Calculated properties

At the r2SCAN level, ScPt2Ag (I4/mmm) shows a ΔE$_{f}$ of -0.86 eV atom⁻¹.
According to HSE06, Ta$_{2}$Pt$_{3}$ (I4/mmm) has a lowest zone-centre optic mode frequency (negative when imaginary) of 65.53 cm-1.
According to HSE12+SOC, HgAl$_{2}$ (Fm$\bar{3}$m) has a lowest zone-centre optic mode frequency (negative when imaginary) of 209.9 cm-1.
At the PET-MAD-S 1.6 (machine-learned potential) level, ordered Mg$_{0.2}$Zn$_{0.8}$S (I$\bar{4}$m2) (remark: without LO-TO splitting) shows a top zone-centre optical mode of 405 cm-1.
At the r2SCAN level, ZnGeO3 (R32) shows a density of 6.324 g cm⁻³, an average nearest-neighbor distance ⟨d$_{NN}$⟩ of 1.920 Å, a lattice parameter a of 5.043 Å, a cell length c of 13.31 Å and a ⟨d$_{NN}$⟩ (Ge site, 6-fold coordination) of 1.917 Å.
At the r2SCAN level, Sn$_{2}$GeSiO$_{8}$ (C2/m) shows a lattice parameter a of 9.055 Å, a unit-cell parameter b of 6.003 Å, a cell length c of 4.544 Å, a density of 6.269 g cm⁻³, an average nearest-neighbor distance ⟨d$_{NN}$⟩ of 1.858 Å and a conventional-cell β of 91.17 °.
According to r2SCAN+D3(BJ), ordered W$_{0.5}$Mo$_{0.5}$S$_{2}$ (P$\bar{6}$m2) (uniaxial strain ∥ [11$\bar{2}$0]: -2%) has an atomic volume of 17.7 Å3/atom.
According to r2SCAN, ZrTaO$_{4}$F (P222$_{1}$) has a highest phonon frequency at q = 0 for the cell used in the calculation of 918.1 cm-1.
According to AM05, WNi$_{2}$ (Immm) has an average DOS within approximately ±0.2 eV of the Fermi level of 0.612 states/eV per atom and an average electron speed at the Fermi level of 4.088 10⁵ m/s.
According to r2SCAN, In3Te (R-3m) has a c-axis resistivity–mean free path product of 13.36 10⁻¹⁶ Ω m².
At the PBEsol level, m-HfO$_{2}$ (uniaxial strain ∥ [100]: -2.4%) shows a lowest zone-centre optic mode frequency (negative when imaginary) of 132.6 cm-1, an average lattice thermal conductivity at 300 K of 13.73 W m-1 K-1 and an isotropic average of the lattice thermal conductivity tensor at 300 K in the absence of isotopic disorder of 13.79 W m-1 K-1. Experiment gives unstrained HfO2 (monoclinic, P21/c) a thermal conductivity of 1.14 W/(m K).
At the r2SCAN level, ZrNbWN$_{3}$ (P$\bar{3}$m1) shows a ΔE$_{f}$ of -1.04 eV atom⁻¹.
At the r2SCAN level, Ti$_{4}$CdC$_{2}$P (P$\bar{6}$m2) shows an average DOS within approximately ±0.2 eV of the Fermi level of 0.562 states/eV per atom.
At the r2SCAN level, MoVTe4 (P-6m2) (-4.5% uniaxial strain along [1-100]) shows a calculated band gap E$_{g}$ of 0.16 eV.
According to MS-PBEl, NiCuZnAl (P4mm) has an atomic volume of 12.3 Å3/atom.
At the r2SCAN level, RbNbO$_{3}$ (R3m) shows a ΔE$_{f}$ of -2.70 eV atom⁻¹.
At the r2SCAN level, InGa5TlSb7 (R3m) shows a ΔE$_{f}$ of -0.16 eV atom⁻¹.
According to r2SCAN, ScCoPtAg (Pmmm) (remark: doubtful: the cell and its end members may not have kept one structure) has an excess enthalpy over a mechanical mixture of P4/mmm ScPt$_{2}$Ag and P4/mmm ScCo$_{2}$Ag of 7.678 meV atom⁻¹.
According to r2SCAN+rVV10, Li$_{5}$HF$_{4}$ (R$\bar{3}$m) has an electron effective mass m* of 0.72 m₀.
According to HSE06, Ge$_{3}$Sn$_{2}$SeTe$_{4}$ (I4mm) has a ΔE$_{f}$ of -0.11 eV atom⁻¹.
At the GFN1-xTB (tight binding) level, TiSe$_{2}$ (Pbcn) ((001) biaxial strain, ε = -1.6%) (remark: doubtful: it relaxed to a cell whose proportions differ from the given one's by over 8%) shows an average DOS within approximately ±0.4 eV of the Fermi level of 1.720 states/eV per atom, a strain energy of 5.126 meV atom⁻¹ and an average in-plane normal stress (+ tensile, − compressive) of -2.115 GPa.
At the MACE-MPA-0 (machine-learned potential) level, TaVNbRu (P4mm) shows a Hill-averaged shear modulus G$_{H}$ of 69.90 GPa, an E$_{Hill}$ of 190.2 GPa, an elastic modulus C$_{11}$ of 358.2 GPa, an elastic modulus C$_{12}$ of 177.6 GPa, an elastic modulus C$_{13}$ of 152.4 GPa and an elastic modulus C$_{33}$ of 364.1 GPa.
At the SOGGA level, CaAgYZn (P4mm) shows an atomic volume of 23.0 Å3/atom.
According to HSE06, Ru4Ni2Al3Ga3 (I4/mmm) has an atomic volume of 12.9 Å3/atom.
According to HSE06+BSE, beta-Si3N4 (P63/m) (+0.5% biaxial strain in the (0001) plane) has a binding energy E$_{b}$ of the lowest-energy direct exciton of 0.429 eV and an index of refraction n at a wavelength of 589 nm accounting for electron-hole attraction of 2.056. In experiments on unstrained Si3N4 (β, P63/m), the refractive index is 2.05 (at 589 nm, least principal value). In experiments on unstrained Si3N4 (γ, spinel, Fd-3m), the exciton binding energy is 0.65 eV (approximate).
According to r2SCAN, BeCd$_{3}$Te$_{4}$ (Cm) has a relative permittivity ε$_{r}$ (electronic contribution, averaged over directions) of 7.436 and a n$_{∞}$ (orientational average) of 2.727.
At the r2SCAN level, Ti3NbCN3 (R3m) shows a ρ(300 K) of 27.9 μΩ cm.
At the PET-OMAD-S (machine-learned potential) level, Cu$_{2}$IrZn (P4/mmm) shows a lowest zone-centre optic mode frequency (negative when imaginary) of 124.2 cm-1.
At the r2SCAN+rVV10 level, Zr3SSeTe4 (P3m1) (-1% biaxial strain in the (0001) plane) shows a calculated band gap E$_{g}$ of 0.00 eV.
At the PBEsol level, AgBaIrH$_{6}$ (F$\bar{4}$3m) shows a ΔE$_{f}$ of -0.33 eV atom⁻¹.
At the PBEsol level, PdNiSi$_{2}$ (P4/mmm) (remark: doubtful: it relaxed to a cell whose proportions differ from the given one's by over 8%) shows an atomic volume of 12.4 Å3/atom.
According to r2SCAN, CaBi$_{2}$HfO$_{6}$ (R3) has a lowest zone-centre optic mode frequency (negative when imaginary) of 72.06 cm-1.